HSE06 on r2SCAN geometries run on amorphous InGaZnO4 of low density (4.75 g/cm³), In atom (bonded to 5 O; 3.60 Å from the defect) at an O vacancy (charge 0; the missing O was bonded to 2 Ga and 1 Zn; nearest metals Ga at 2.1 Å, Ga at 2.4 Å, Zn at 2.6 Å, In at 3.6 Å and In at 3.6 Å) (remark: such values missed their lab check, which had only other elements; a learned potential made the glass) finished: C_Q (e²qQ/h) of ¹¹⁵In = 301 MHz
LAK on r2SCAN geometries run on amorphous In-Ga-Zn-O (In:Ga:Zn = 1:3:2), In atom (bonded to 5 O and 1 H; to 6 O without the defect; 2.00 Å from the defect) at an O vacancy holding two H (charge +2; as one H on metal and a hydroxyl; the missing O was bonded to 2 In and 1 Ga; nearest metals Ga at 1.9 Å, In at 2.1 Å, In at 2.2 Å, Ga at 3.2 Å and Ga at 3.2 Å) (remark: such values missed their lab check, which had only other elements; a learned potential made the glass; the sign means little, as η is near 1) finished: C_Q (e²qQ/h) of ¹¹⁵In = -177 MHz
LAK on r2SCAN geometries run on amorphous In-Zn mixed oxide with a molar In-to-Zn ratio of 1:1, In atom (bonded to 6 O; 3.43 Å from the defect) at interstitial H (charge -1; as H on metal; nearest metals Zn at 1.7 Å, In at 1.8 Å, Zn at 2.5 Å, In at 2.8 Å and Zn at 3.3 Å) (remark: such values missed their lab check, which had only other elements; a learned potential made the glass; usually not the lowest form at this charge) finished: C_Q (e²qQ/h) of ¹¹⁵In = -108 MHz
HSE06 on r2SCAN geometries run on In2O3 in the amorphous phase, In atom (bonded to 6 O; 3.88 Å from the defect) at interstitial H (charge +1; as a hydroxyl; nearest metals In at 2.5 Å, In at 2.6 Å, In at 2.9 Å, In at 3.1 Å and In at 3.3 Å) (remark: such values missed their lab check, which had only other elements; a learned potential made the glass; the structure isn't a minimum in HSE06) finished: C_Q (e²qQ/h) of ¹¹⁵In = -115 MHz